DFT results

r2SCAN+U ΔSCF, scaled to measurement predicts that SrGaAlS<sub>4</sub> (#70) has an estimated energy of Ce³⁺'s lowest 4f-5d absorption of 3.06 eV.

r2SCAN+rVV10 predicts that CuIn<sub>24</sub>As<sub>7</sub>Te<sub>24</sub> (#1) has a volume of 33.3 Å³ per atom.

DFT-r2SCAN predicts that RbCu<sub>4</sub>S<sub>3</sub> (#123) has a shear modulus of 23 GPa and a Young's modulus of 59 GPa.

DFT-r2SCAN predicts that TmMn6Ga2Sn4 (P6/mmm) has a density of 7.90 g/cm³, an energy above competing phases of 7 meV/atom and a states at Fermi level of 0.60 per eV per atom.

r2SCAN+rVV10 predicts that beryllium telluride (#129) has a theoretical least direct gap of 2.20 eV. In the lab, BeTe (F-43m) shows a smallest direct gap of 4.1 eV (298 K).

DFT-r2SCAN gives V<sub>8</sub>N(1 1 1) surface (#12) a surface energy of 2.82 J/m².

DFT-r2SCAN gives Co3Ni5 (P2/m) a largest atomic moment of 2.02 μB, a magnetisation of 1.26 T, a size of the spin polarisation at Fermi level of 69 % and a lead of parallel spins over the best other order of 78 meV per magnetic atom.

r2SCAN+rVV10 predicts that Tm<sub>6</sub>WO<sub>12</sub> (#148) has a bulk modulus of 174 GPa.

DFT-r2SCAN gives Sc<sub>4</sub>Sb<sub>3</sub>(3 2 1) surface (#220) a surface energy of 1.01 J/m².

RPBE gives ZnSnBiAs (#160) (remark: on (10−14)) a double layer's capacitance in RPBE of 18.9 μF/cm² and a potential of zero charge in RPBE of -0.39 V.

r2SCAN+U gives Fe<sub>8</sub>VO<sub>4</sub>(PO<sub>4</sub>)<sub>7</sub> (#1) an energy of formation of -2.15 eV per atom.

DFT-HSE06 gives NaErGeO<sub>4</sub> (#62) a density of 5.70 g/cm³ and an energy above competing phases of -36 meV/atom.

r2SCAN+rVV10 gives Pr<sub>3</sub>NbO<sub>4</sub>Cl<sub>6</sub>(10-10) surface (#176) (remark: 4f levels left out) a semilocal electron affinity of 5.14 eV and a semilocal ionisation energy of 8.73 eV.

r2SCAN+rVV10 predicts that Bi<sub>24</sub>PdSb<sub>7</sub>S<sub>48</sub> (#1) has a theoretical band gap of 0.66 eV.

DFT-r2SCAN gives V(SH)S (#6) (remark: the magnetic order is undecided) a largest atomic moment of 1.69 μB, a magnetisation of 0.00 T and a size of the spin polarisation at Fermi level of 0.00 %.

DFT-r2SCAN gives filled skutterudite Co<sub>4</sub>SnSb<sub>12</sub> a bulk modulus of 91 GPa.

DFT (LDA) gives Sr<sub>2</sub>AgScO<sub>4</sub> (#123) a density of 5.10 g/cm³ and an energy above competing phases of 101 meV/atom.

DFT-r2SCAN gives Zr<sub>3</sub>AlN (#63) a surface energy of the lowest termination of the easiest face of 1.81 J/m² and a work function of the lowest termination of the easiest face of 3.73 eV.

DD-r2SCANH with spin-orbit coupling gives KNaTe (#62) an excess of the least direct gap over the band gap by DD-r2SCANH of 0.00 eV.

DFT-HSE06 predicts that NdTa3O9 (P21/m) (remark: 4f moments left out) has a net moment of 0.00 μB per atom.

DFT-HSE06 predicts that scheelite-type europium(II) molybdate has a volume of 14.7 Å³ per atom.

r2SCANh predicts that Pt7Sn8TcS8 (P1) has a density of 9.49 g/cm³ and an energy above competing phases of 63 meV/atom.

DFT-r2SCAN predicts that Ta<sub>8</sub>Fe (#148) has a shear modulus of 52 GPa and a Young's modulus of 143 GPa.

DFT-r2SCAN predicts that Ir<sub>3</sub>Al<sub>4</sub> (#62) (no spin) has an energy of formation of -0.73 eV per atom.

DFT-r2SCAN gives NbCoRu(1 0 3) surface (#107) a surface energy of 2.45 J/m².

DFT-r2SCAN predicts that CsCl-type MgPd (Pm-3m) has an energy of formation of -0.73 eV per atom.

RPBE predicts that Fe<sub>6</sub>CoGe(1 1 2) surface (#123) (remark: on (112), O next to Fe, H to Co and Fe) has an energy of H2O's fragments side by side in RPBE of -1.14 eV.

DFT-r2SCAN gives a neutral vacant Ba site (VBa) in Ba<sub>3</sub>Pt<sub>2</sub>Zn<sub>2</sub>As<sub>4</sub> (#12) a change of the net moment by a vacancy of 0.00 μB.

DFT-r2SCAN gives HfMoTc(0 1 3) surface (#74) a work function of 4.00 eV.

DFT-HSE06 gives MgCdZn<sub>2</sub>Te<sub>4</sub> (#82) a theoretical least direct gap of 2.29 eV.

DFT-r2SCAN gives ScZr<sub>4</sub>N<sub>5</sub> (#87) a density of 6.69 g/cm³, an energy above competing phases of 5 meV/atom, a cohesive energy of 7.07 eV/atom and a states at Fermi level of 0.29 per eV per atom.

r2SCAN+rVV10 gives the (211) surface of RbAu2Bi4 (P42/mnm) (remark: perhaps lowered by a distortion) a surface energy of 0.48 J/m².